Calculated properties

vacuum-separated HfO2 (010) slab containing 6 cation planes and constructed from the non-centrosymmetric orthorhombic structure (space group Pca2_1), polar along c, each face carrying 2 NH3 per 26 Å² surface cell; r2SCAN+rVV10 (remark: not checked against measurements); mean metal–ligand bond length of surface NH2 species attached to 1 metal centre: 2.15 Å; mean QTAIM charge of surface NH2 with 1 nearest-neighbour cation: -0.62 e; mean metal–ligand bond length of surface NH3 species attached to 1 metal centre: 2.32 Å; mean QTAIM charge of surface NH3 with 1 nearest-neighbour cation: 0.05 e; average surface M–O_2c bond length: 2.03 Å; average q_Bader of surface O bound to 2 cations: -1.28 e